Calculated properties

Crystal; Symmetry; Theory; r2SCAN electronic dielectric constant
rhombohedral Li2CdSe2; R3m; DFT-r2SCAN; 4.90
triclinic Si2B3O4N3; P1; DFT-r2SCAN; 2.83
Tl3InCl4; R-3m; DFT-r2SCAN; 5.47
trigonal Mg2CdP2; P-3m1; DFT-r2SCAN; 10.53
monoclinic CuAuH2S2; P2/c; DFT-r2SCAN; 5.74
orthorhombic AgGaTeSe; Pna2_1; DFT-r2SCAN; 8.64
CsAgTe; P63/mmc; DFT-r2SCAN; 6.26
Ca2ZnWO6; P21/c; DFT-r2SCAN; 4.51
monoclinic CsBiO2; C2/c; DFT-r2SCAN; 3.76
orthorhombic CsHgP; Cmcm; DFT-r2SCAN; 5.88
rhombohedral sodium tin tribromide; R3c; DFT-r2SCAN; 4.13
cubic silver bismuth sulphide; Fd-3m; DFT-r2SCAN; 14.73
triclinic SbCl2F; P-1; DFT-r2SCAN; 3.36
K2LiNbO4; P21; DFT-r2SCAN; 2.78
triclinic LiAsP2O7; P-1; DFT-r2SCAN; 2.52
Cs2NaGaAs2; Ibam; DFT-r2SCAN; 6.62